aqueous Si-C bond breaking with water as the reactant (Si(OH)3-CH2SiH3 cluster for SiC or SiCO), associative pathway in pure water, 6 extra explicit H2O by PBE0-D3(BJ)/SMD//B3LYP-D4 (remark: this method missed its lab check; the change with temperature is unreliable) -> log10 of the per-bond transition state theory rate in s⁻¹ at 80 °C in pure H2O -13.4, log10 of the per-bond transition state theory rate in s⁻¹ at 160 °C in pure H2O -10.5